Calculated properties

Sc4CoTe (#11) by DFT-r2SCAN => electronic DOS at the Fermi energy 0.53 per eV per atom
ZrNbPt4 (#12) by DFT-r2SCAN => electronic DOS at the Fermi energy 0.30 per eV per atom
K2LiTaO4 (#82) by DFT-r2SCAN => magnitude of e²qQ/h at the Ta site 693 MHz, highest zero-field quadrupole resonance frequency of the Ta nuclei 149 MHz, principal EFG component V_zz at the O site 1.19 ×10²¹ V/m², η_Q(O) 0.22, magnitude of e²qQ/h at the O site 0.739 MHz, highest zero-field quadrupole resonance frequency of the O nuclei 0.220 MHz
ordered W0.5Mo0.5S2 (#164) by r2SCAN+rVV10 => in-plane (ab) hole effective mass 0.67 m₀, c-axis hole mass m_h,c 3.2 m₀
K3Sc(PO4)2 (#147) by DFT-r2SCAN => electron band mass 3.10 m₀
C14H17NO6S (#2) by r2SCAN+rVV10 => energy above the hull (EAH) 190 meV atom⁻¹, cohesive energy per atom 4.79 eV atom⁻¹, calculated density 1.49 g/cm³
Cs5RbCl6 (C2/m) by r2SCAN + SOC => valence-band spin-splitting energy 0.00 meV, valence-band spin-splitting strength α_v 0.00 eV Å, conduction-electron spin splitting 0.00 meV, k-linear conduction-band spin-splitting coefficient 0.00 eV Å
C4H8N2O2 (Pbca) by DFT-HSE06 => computed VBM–CBM gap 6.04 eV
Mg2PtAu4 (#139) by DFT-r2SCAN => formation enthalpy -0.48 eV atom⁻¹
C15H13BrN2 (#2) by r2SCAN+rVV10 => incompressibility 11 GPa
CaRh2Ga9 (#191) by DFT-r2SCAN => Ca 3d projected DOS at the Fermi level (states/eV per Ca atom) 0.21, Rh 4d projected DOS at the Fermi level (states/eV per Rh atom) 0.28, Ga 4s projected DOS at the Fermi level (states/eV per Ga atom) 0.055, Ga 4p projected DOS at the Fermi level (states/eV per Ga atom) 0.13
Cu6AuSi2 (#12) by DFT-r2SCAN => Cu 3d projected DOS at the Fermi level (states/eV per Cu atom) 0.097, Au 5d projected DOS at the Fermi level (states/eV per Au atom) 0.066, Si 3p projected DOS at the Fermi level (states/eV per Si atom) 0.41